First-principles data

When the (10-10) surface of ZrSiC2 (P63mc) (8.6 Å film) is calculated with GGA-PBEsol, the ionization potential (IP) is 3.17 eV.

When the (112̄0) surface plane of In₂AlNP₂ (P3m1) (slab thickness = 5.8 Å) is calculated with GGA-PBEsol, the ionization potential (IP) is 5.15 eV.

When the (112̄0) surface plane of In₄NP₃ (R3m) (slab thickness = 8.1 Å) is calculated with GGA-PBEsol, the ionization potential (IP) is 5.21 eV.

When a neutral missing Se atom (V_Se) in a sheet of WSeTe (36-atom simulation cell) is calculated with GGA-PBE, the ionization potential (IP) is 4.74 eV.